Pd₃ScYMg [I4/mmm, no. 139]; vdW-DF2; mean density of states in a window of roughly ±0.4 eV centred on EF: 0.568 states/eV per atom
RhFe₄Cr [F4̄3m, no. 216], neutral Rh on the Cr site, periodic cell with 24 atoms; r2SCAN; mean density of states in a window of roughly ±0.4 eV centred on EF: 0.787 states/eV per atom; spin polarization ratio near the Fermi energy: 13.08 %; net magnetic moment of the simulation cell (spin only): 60.33 μB; largest on-site spin moment: 3.313 μB
Ta₂BSe₂, Te incorporated on the Se sublattice in a sheet, sublattice concentration 1/14; rVV10; mean density of states in a window of roughly ±0.4 eV centred on EF: 0.353 states/eV per atom
Al₃PAs₂ [C2/m, no. 12]; PBEsol; mean density of states in a window of roughly ±0.4 eV centred on EF: 0.347 states/eV per atom; Voigt–Reuss–Hill shear modulus: 41.73 GPa; E_VRH: 109.2 GPa; Poisson's ratio (Voigt–Reuss–Hill average): 0.308; polycrystalline P-wave velocity: 6.002 km/s; polycrystalline transverse sound velocity: 3.160 km/s
ZnTi₈Sb₂ [P1̄, no. 2], neutral Ti monovacancy (site 3 of 4), periodic cell with 33 atoms; r2SCAN (remark: doubtful: the average over energy may be far from the value at the Fermi level itself, and can even change the other way); mean density of states in a window of roughly ±0.4 eV centred on EF: 1.069 states/eV per atom
CoMn₂Ba₃O₉ [R3m, no. 160], neutral Ba monovacancy (site 2 of 3), periodic cell with 30 atoms; vdW-DF-C09; mean density of states in a window of roughly ±0.4 eV centred on EF: 0.534 states/eV per atom; largest on-site spin moment: 2.289 μB
La4PtAu3Ge8 [Cm]; PBEsol (remark: doubtful); mean density of states in a window of roughly ±0.4 eV centred on EF: 0.338 states/eV per atom
Sc₃Y₂ [I4/mmm, no. 139], Hf incorporated on the Sc sublattice (next to 8 Sc and 4 Y), sublattice concentration 1/15; r2SCAN (remark: doubtful: it relaxed to a cell whose proportions differ from the given one's by over 8%); mean density of states in a window of roughly ±0.4 eV centred on EF: 1.753 states/eV per atom
TaNb2Ge2 [P4/mbm]; r2SCAN; mean density of states in a window of roughly ±0.4 eV centred on EF: 0.505 states/eV per atom
ZnTi₄N₂ [Cmcm, no. 63], neutral Ti on the Zn site, periodic cell with 42 atoms; HSE06; mean density of states in a window of roughly ±0.4 eV centred on EF: 0.349 states/eV per atom
fluorite-type platinum dialuminide, Zn incorporated on the Pt sublattice, 6.25% Zn doping; r2SCAN; mean density of states in a window of roughly ±0.4 eV centred on EF: 0.357 states/eV per atom
Zn₄Ir₂Ca [I4/mmm, no. 139], neutral Ir monovacancy, periodic cell with 28 atoms; HSE06; mean density of states in a window of roughly ±0.4 eV centred on EF: 0.386 states/eV per atom
Al₄N₂PSb [Cm, no. 8]; LDA (remark: doubtful: the cells may differ in a second way, such as a distortion that only some of them made, so their differences needn't come from the stated change); mean density of states in a window of roughly ±0.4 eV centred on EF: 0.179 states/eV per atom
VTa₉Ge₆ [Amm2, no. 38]; PBEsol; mean density of states in a window of roughly ±0.4 eV centred on EF: 0.576 states/eV per atom
Ti3AlB4 [Pmmm], In substituting for Al, 1 in 4; HSE06; mean density of states in a window of roughly ±0.4 eV centred on EF: 0.315 states/eV per atom
HfGe [Fm3̄m, no. 225]; r2SCAN-L; mean density of states in a window of roughly ±0.4 eV centred on EF: 0.241 states/eV per atom
In₃Pd₂ [P3̄m1, no. 164], Y incorporated on the Pd sublattice, 8.33% Y doping; HSE06; mean density of states in a window of roughly ±0.4 eV centred on EF: 0.261 states/eV per atom
GaIn₃P₂Sb₂ [Pm, no. 6], neutral Sb monovacancy (next to 1 Ga and 3 In), periodic cell with 32 atoms; HSE06; mean density of states in a window of roughly ±0.4 eV centred on EF: 0.111 states/eV per atom
SnLa₆O₁₂ [R3̄, no. 148], neutral La self-interstitial, periodic cell with 38 atoms; N12; mean density of states in a window of roughly ±0.4 eV centred on EF: 0.827 states/eV per atom
Au₂Ta [Cmmm, no. 65]; BEEF-vdW; mean density of states in a window of roughly ±0.4 eV centred on EF: 0.411 states/eV per atom
PdCo₄Se₈ [I4̄m2, no. 119]; HSE06; mean density of states in a window of roughly ±0.4 eV centred on EF: 0.331 states/eV per atom
discandium carbide [P3̄m1, no. 164], Ge incorporated on the C sublattice, 25% Ge doping; SG4; mean density of states in a window of roughly ±0.4 eV centred on EF: 0.938 states/eV per atom
CrSc₂C₂ [C2/m, no. 12], Lu incorporated on the Sc sublattice (4-fold site), sublattice concentration 1/12; HSE06; mean density of states in a window of roughly ±0.4 eV centred on EF: 0.394 states/eV per atom
AlIr₃V₂ [P4/mmm, no. 123], In incorporated on the Al sublattice, sublattice concentration 1/4; PBEsol; mean density of states in a window of roughly ±0.4 eV centred on EF: 0.809 states/eV per atom